According to r2SCAN, Nb₂GeO₆ (Cc) has a mean clamped-ion dielectric constant of 5.847 and a n_avg (long-wavelength limit, mean over directions) of 2.418.